Simulation summary

We ran r2SCAN meta-GGA on ZnZr4N3 (P63/mmc) and found that its G is 99.0 GPa, its Young's modulus E is 251 GPa, its lateral contraction ratio ν is 0.27, its density is 6.94 g cm⁻³, its K is 178 GPa and its universal anisotropy factor A_U is 0.11.
We ran r2SCAN meta-GGA on Sr2Ti6O11N2 (Cm, No. 8) and found that its G is 63.6 GPa, its Young's modulus E is 166 GPa, its lateral contraction ratio ν is 0.31, its density is 4.22 g cm⁻³, its K is 139 GPa and its universal anisotropy factor A_U is 0.51.
We ran r2SCAN meta-GGA on Sr2PtSbO6 (C2/m, No. 12) and found that its G is 47.9 GPa, its Young's modulus E is 127 GPa, its lateral contraction ratio ν is 0.33, its density is 6.93 g cm⁻³, its K is 114 GPa and its universal anisotropy factor A_U is 2.2.
When the V-Au-Ga compound V12AuGa3 (Pmmm, No. 47) is calculated with r2SCAN meta-GGA, the G is 76.3 GPa, the Young's modulus E is 194 GPa, the lateral contraction ratio ν is 0.27, the density is 7.54 g cm⁻³, the K is 139 GPa and the universal anisotropy factor A_U is 0.22.
We ran r2SCAN+rVV10 on Ba2CaYTe4 (P2/m) and found that its G is 24.4 GPa, its Young's modulus E is 61.5 GPa, its lateral contraction ratio ν is 0.26, its density is 5.30 g cm⁻³, its K is 42.4 GPa and its universal anisotropy factor A_U is 1.7.
We ran r2SCAN meta-GGA on Ni2RuSe4 (nickel ruthenium selenide) (P-1, No. 2) and found that its G is 53.2 GPa, its Young's modulus E is 136 GPa, its lateral contraction ratio ν is 0.28, its density is 7.34 g cm⁻³, its K is 99.3 GPa and its universal anisotropy factor A_U is 0.61.
We ran r2SCAN meta-GGA on Ca3UO6 (calcium uranium oxide) (R-3, No. 148) and found that its G is 43.1 GPa, its Young's modulus E is 114 GPa, its lateral contraction ratio ν is 0.32, its density is 4.95 g cm⁻³, its K is 103 GPa and its universal anisotropy factor A_U is 0.25.
We ran r2SCAN+rVV10 on Bi4SnS7 (bismuth tin sulfide) (P21/m, No. 11) and found that its G is 16.5 GPa, its Young's modulus E is 42.5 GPa, its lateral contraction ratio ν is 0.29, its density is 6.42 g cm⁻³, its K is 29.8 GPa and its universal anisotropy factor A_U is 1.9.